Calculations on FeCo4Ni2 (R3m) with MEAM (force field) (remark: doubtful: the cell isn't fully relaxed) yield an average volume per atom of 11.2 Å³ per atom.
With LMBJ, we obtain for Cu2MnSiSSe3 (Cm) a magnetization M of 0.62 μB per atom.
Calculations on HfNiGa (P-62m) with PET-OMat-S (machine-learned potential) yield an average volume per atom of 15.4 Å³ per atom.
Calculations on C24H15AsF6O8S8 (P-1) with rVV10 yield a formation enthalpy of -0.48 eV/atom.
Calculations on VFeCoNi (Pmmm) (at the lattice parameters of VRuCoNi) with DFT-LDA (remark: doubtful) yield a DOS within ~0.2 eV of EF of 0.711 states/eV per atom, an average Fermi velocity of 2.638 10⁵ m/s, a spin polarization near the Fermi level of -45.02 %, a max. atomic spin moment ms of 1.663 μ_B, a magnetocrystalline anisotropy energy (MAE, easy axis positive) of -0.001 meV per atom and a uniaxial magnetocrystalline anisotropy constant Ku (positive for easy axis) of -0.013 MJ/m³.
Calculations on HfTi4C4P (I4/mmm) with DFT (r2SCAN) yield a crystallographic density Dx of 6.226 g/cc, an average nearest-neighbour interatomic distance of 2.121 angstrom, a unit cell dimension a of 3.279 angstrom, a c of 22.27 angstrom and a mean distance between the titanium site and the 6 closest atoms of 2.277 angstrom.
Calculations on Li7Cu (Cmmm) (sheared by +3% between the [010] and [100] axes) with HISS yield a calculated band gap Eg of 0.00 eV.
Calculations on Hf2NbSi2Ge (Cmmm) with PET-MAD-S 1.6 (machine-learned potential) yield a lowest optical-branch frequency at the BZ center (negative for an imaginary mode) of -35.90 cm-1.
With DFT (PBEsol), we obtain for Pt2CoAl3 (P4/mmm) an average volume per atom of 13.3 Å³ per atom.
Calculations on Ta2Nb2MoP5 (P-6m2) (P-6m2 order with 20% unlike pairs) with DFT (r2SCAN) yield a crystallographic density Dx of 8.510 g/cc, an average nearest-neighbour interatomic distance of 2.513 angstrom, a unit cell dimension a of 3.308 angstrom and a c of 32.89 angstrom.
With PBEsol+DMFT, we obtain for LaMnSi2 (Cmcm) a maximum dynamically screened moment of a d shell in the paramagnetic state of 2.001 μ_B and a maximum equal-time d-shell moment of 2.655 μ_B.
Calculations on Sc4PSeS2 (Imma) (Imma order with 46% unlike pairs) with DFT (PBEsol) yield a calculated band gap Eg of 0.00 eV.
With DFT (r2SCAN), we obtain for InGaMgS4 (R3m) a crystallographic density Dx of 3.701 g/cc, an average nearest-neighbour interatomic distance of 2.437 angstrom, a unit cell dimension a of 4.014 angstrom, a c of 32.51 angstrom and a S-site bond distance averaged over the first neighbor shell of 2.475 angstrom.
With DFT (PBEsol), we obtain for Li3AsSe4 (P-43m) an average volume per atom of 23.8 Å³ per atom.
Calculations on LiBaPb3B3N6 (R-3m) with hybrid DFT (HSE06) yield a calculated direct gap Eg,dir of 2.027 eV.
With hybrid DFT (HSE06), we obtain for Mg2AgGaTe3Se (Cm) an average volume per atom of 30.5 Å³ per atom.
Calculations on Ba2MgAgAl4 (C2/m) (-0.8% uniaxial strain parallel to [010]) with hybrid DFT (HSE06) yield an average volume per atom of 28.5 Å³ per atom.
Calculations on Pb2HgS3 (I4/mmm) with DFT (PBEsol) yield a DOS within ~0.2 eV of EF of 0.114 states/eV per atom.
With DFT (r2SCAN), we obtain for ZrTiMoPd (P4mm) an average volume per atom of 17.1 Å³ per atom.
With hybrid DFT (HSE06), we obtain for Lu2NBi (P4/nmm) (at 8 GPa) a calculated band gap Eg of 0.00 eV.
Calculations on BaMg4GeSi2 (P4/mmm) with DFT-LDA yield a formation enthalpy of -0.37 eV/atom.
Calculations on C40 NbSi2 (P6222) (+3% (10-10) biaxial strain, out-of-plane dimension fixed) with DFT (r2SCAN) yield a DOS within ~0.2 eV of EF of 0.384 states/eV per atom, an energy relative to the unstrained structure of 37.32 meV per atom and a direction-averaged in-plane stress σip (positive for tension) of 12.90 GPa.
Calculations on PuO (R-3m) (+2.4% uniaxial strain parallel to [1-100]) with MACE-MPA-0 (machine-learned potential) yield an average volume per atom of 15.4 Å³ per atom.
Calculations on La2NiLiSn4 (Amm2) with MVS yield a calculated band gap Eg of 0.00 eV.
With PET-MAD-S 1.6 (machine-learned potential), we obtain for K2I3BrF2 (I4mm) a formation enthalpy of -1.55 eV/atom.
With PET-OMat-S (machine-learned potential), we obtain for Li2SiTeO6 (R3) an elastic stiffness coefficient c44 of 8.61 GPa and a Poisson's ratio (Hill) of 0.309.
Calculations on α-Y2Si2O7 (P-1) (+1% uniaxial strain along [001]) with DFT (r2SCAN) (remark: without LO-TO splitting) yield a highest phonon wavenumber at q = 0 (without LO–TO splitting) of 1038 cm-1.
Calculations on CuGaSiTe4 (I-4) (at the lattice parameters of CuInSiTe4) with WC yield a calculated direct gap Eg,dir of 0.936 eV.
Calculations on AuAlSiSe4 (I-4) with optB88-vdW yield a formation enthalpy of -0.48 eV/atom.
With MACE-MPA-0 (machine-learned potential), we obtain for Ni3AgSn2Sb (Cm) (-3% (100) biaxial strain) an energy relative to the unstrained structure of 13.08 meV per atom and a direction-averaged in-plane stress σip (positive for tension) of -3.869 GPa.
With DFT (r2SCAN), we obtain for WTaSiGe3 (C2) (at the lattice parameters of WHfSiGe3) an average nearest-neighbour interatomic distance of 2.584 angstrom and a mean distance between the tantalum site and the 14 closest atoms of 2.965 angstrom.
With PET-OMat-S+D3(BJ) (machine-learned potential), we obtain for SnZrVS6 (P3m1) (remark: without LO-TO splitting) a highest phonon wavenumber at q = 0 (without LO–TO splitting) of 374 cm-1.